First-principles data

Crystal	Space group	Case	Theory	Remark	Electronic DOS in a window of about ±0.4 eV centered on the Fermi energy [states/eV per atom]
PtTe	R-3m, no. 166	Mg incorporated on the Pt sublattice, dopant: Mg, 3.85%	optB88-vdW	doubtful: the k-mesh, or the interpolation on it, may be too coarse	0.468
ScRu2CoGa4	R-3m	Ir substituting for Co, 1 in 4	LDA	-	0.428